Calculated properties

crystal	system	functional	Rh-C distance in the transition state (breaking bond) [Å]	magnitude of the transition state's imaginary frequency (rigid slab) [cm-1]	net Bader charge on the adsorbate in the transition state [e]	zero-point correction to the forward barrier [eV]
reaction Rh(hfac)(CO)2* → Rh(hfac)(CO)* + CO* on Rh(100)	hfac: hexafluoroacetylacetonate	rev-vdW-DF2	2.76	70	-1.13	-0.01